{"compound": "CuAgCl2", "space_group": "P-4m2, tetragonal", "method": "PET-OMAD-S (machine-learned potential)", "remark": "doubtful: the cell and its end members may not have kept one structure", "energy of mixing from CuCl and AgCl in the F-43m structure [meV/atom]": -0.028}